Crystal & Space group & System & experimental value & Theory & Remark & Result \\
\hline
tetragonal ScMnSi(100) & No. 129 & 7.5 Å film & - & HSE & - & electronic density of states near the Fermi level (within about 0.2 eV) 0.415 states/eV per atom; spin polarisation in the vicinity of the Fermi level 0.56 %; max. atomic spin moment ms 3.639 Bohr magnetons \\
trigonal ordered Hf0.5Zr1.5SnN & No. 156 & titanium at the zirconium position (site 1 of 3), 1 in 12 & - & MS0 & doubtful & electronic density of states near the Fermi level (within about 0.4 eV) 0.469 states/eV per atom \\
CsYMnBr6 & P312 & (11-20) surface, 10.5 Å film & - & HSE & - & calculated Eg 4.61 eV \\
tetragonal Ta4N5 & No. 87 & carbon at the nitrogen position (4-fold site), 1 in 20 & - & MACE-MPA-0 (machine-learned potential) & - & energy of substitution 1.33 eV \\
V6MoSi & Pm-3 & - & - & PBEsol+DMFT & - & calculated Eg 0.00 eV \\
NiAs-type BaO & P63/mmc & (11-20) surface, 3.7 Å film & BaO (Fm-3m): electron affinity = 1.3 eV & GGA-PBEsol & - & CBM depth below vacuum 0.86 eV \\
monoclinic Sc6BiSe3(010) & No. 11 & 7.7 Å film & - & GGA-PBEsol & - & surface energy 1.07 J m-2 \\
orthorhombic HfTi5In6(001) & No. 71 & 12.6 Å film & - & r²SCAN & - & electronic density of states near the Fermi level (within about 0.2 eV) 0.911 states/eV per atom \\
tetragonal PtAgCu2 & No. 139 & gold at the copper position, 1 in 16 & - & r²SCAN & - & lattice parameter a 4.036 Å; unit-cell edge length c 6.899 Å; mean dopant–neighbour distance over the 12 closest atoms 2.770 Å; volume change per atom 1.614 % \\
UB2C & R-3m & P substituting for C, 1 in 6 & - & HSE & - & electronic density of states near the Fermi level (within about 0.4 eV) 0.242 states/eV per atom; spin polarisation in the vicinity of the Fermi level 14.69 %; cell spin magnetic moment 10.93 Bohr magnetons; max. atomic spin moment ms 1.644 Bohr magnetons \\
rhombohedral ZrV3C4 & No. 166 & nitrogen at the carbon position (next to 6 V), 1 in 16 & - & PBEsol+DMFT & - & maximum long-time d-shell magnetic moment in the paramagnetic phase 0.172 Bohr magnetons; largest instantaneous d-shell moment m_inst 1.746 Bohr magnetons \\
monoclinic LaZnGa3 & No. 11 & - & - & GGA-PBEsol & - & minimum optical phonon frequency ω_min at the Γ point (imaginary modes negative) 54.57 1/cm \\
BiSb2GaTe6 & Cm & sheet, 3 layers & - & HSE06+D3 & - & avg. NN distance rNN 2.820 Å; thickness between the outermost atoms 29.05 Å; average interlayer spacing 10.61 Å \\
orthorhombic YTaN2O(110) & No. 26 & 9.0 Å film & - & r²SCAN+rVV10 & - & surface energy 2.37 J m-2 \\
Hf2Nb2VC5 & R-3m & - & - & r²SCAN & - & lattice parameter a 3.185 Å; unit-cell edge length c 38.44 Å \\
CuSbTe & Pnma & (001) surface, 9.0 Å film & - & GGA-PBEsol & - & workfunction 4.69 eV \\
rhombohedral MgPtO3 & No. 161 & zinc at the magnesium position, 1 in 8 & - & HSE & - & calculated largest energy gap near the Fermi level 2.677 eV; calculated gap between the highest occupied and lowest unoccupied levels 2.677 eV \\
L12 Mn3Pt & No. 221 & tin at the platinum position, 12.5% Sn & - & PBEsol+DMFT & - & maximum long-time d-shell magnetic moment in the paramagnetic phase 3.743 Bohr magnetons; largest instantaneous d-shell moment m_inst 3.863 Bohr magnetons \\
H2CoO2 & P-3m1 & sheet, 3 layers & - & r²SCAN+rVV10 & - & electronic density of states near the Fermi level (within about 0.2 eV) 1.006 states/eV per atom; spin polarisation in the vicinity of the Fermi level -100 %; max. atomic spin moment ms 2.707 Bohr magnetons \\
orthorhombic Ta2NbVO10 & No. 38 & neutral antisite niobium on the tantalum sublattice (site 1 of 2), 28-atom cell & - & HSE & - & calculated largest energy gap near the Fermi level 3.441 eV; calculated gap between the highest occupied and lowest unoccupied levels 3.441 eV \\
triclinic SrBiNO5 & No. 1 & arsenic at the bismuth position, 1 in 4 & - & r²SCAN+D3(BJ)-ATM & - & energy of substitution 0.46 eV \\
IrRhNiAl3 & P3m1 & - & - & r²SCAN & - & electronic density of states near the Fermi level (within about 0.4 eV) 0.479 states/eV per atom \\
ZrIr2Pd & P4/mmm & neutral Pd vacancy, 32-atom cell & - & LDA & - & electronic density of states near the Fermi level (within about 0.4 eV) 0.759 states/eV per atom \\
FeB2 & - & (10-10) film, about 10 Å thick, with Ru for the outermost Fe & - & r²SCAN & - & workfunction 4.68 eV \\